Simulation summary

- nitrogen dangling bond with three Ga neighbours plus an added F atom, near the interface of SiO2 grown on the polar faces of Al0.25Ga0.75N, 1.1 Å deep in Al0.25Ga0.75N, interface 2, N-face (000-1) Al0.25Ga0.75N/SiO2: r2SCAN meta-GGA (remark: one site in one model; the site was built around H, so may be tight; a lower structure may be missing; a nearby site is lower; a lower state of another sort isn't counted; not checked against measurements) fluorine binding energy relative to the interstitial 4.8 Å inside Al0.25Ga0.75N, with the Fermi level at the valence band maximum of Al0.25Ga0.75N (positive if bound) 1.79 eV